DFT results

r2SCAN+SOC run on orthorhombic V₃Ru (space group #71) finished: volume = 13 Å³/atom
DFT (PBEsol) run on tetragonal SrRuGa (space group #129) finished: volume = 23 Å³/atom
HSE06 hybrid DFT run on RbNaOsO4 (space group I-4) finished: volume = 22 Å³/atom
HSE06+D3 run on tetragonal ZnAt₂ (space group #137) finished: volume = 41 Å³/atom
GFN1-xTB (tight binding) run on W2Mo2S7Se (space group P3m1), +1.5% biaxial strain in the (0001) plane (remark: doubtful: it relaxed to a cell whose proportions differ from the given one's by over 8%) finished: volume = 18 Å³/atom
BEEF-vdW run on trigonal CuAu₂PdIn (space group #156) (remark: doubtful: this method may have relaxed the cell to another structure than the given one) finished: volume = 19 Å³/atom
MACE-MPA-0 (machine-learned potential) run on rhombohedral Bi₆WO₁₂ (space group #148) finished: volume = 16 Å³/atom
mBEEF run on monoclinic Ag₃Cd₂BiO₆ (space group #12), -2% biaxial strain parallel to (010) finished: volume = 16 Å³/atom
PET-MAD-S 1.6 (machine-learned potential) run on monoclinic Ca₂Zn₂SeTe₃ (space group #8) finished: volume = 30 Å³/atom
DFT (PBEsol) run on full-Heusler VFe₂Ga finished: volume = 11 Å³/atom
r2SCAN meta-GGA run on tetragonal ZrTiCo₂Cu₂In₂ (space group #115), +1.6% biaxial strain parallel to (110) finished: volume = 15 Å³/atom
vdW-DF-cx run on LaFeCo2 (space group R-3m) finished: volume = 17 Å³/atom